Computed values

| crystal | space group | system | theory | result |
|---|---|---|---|---|
| Ti2Te | Pnma | (100) surface | r2SCAN | specific surface energy 0.94 J/m2 |
| In₂GeSe | I4̄2d | - | QSGW | smallest direct gap from quasiparticle self-consistent GW 0.49 eV |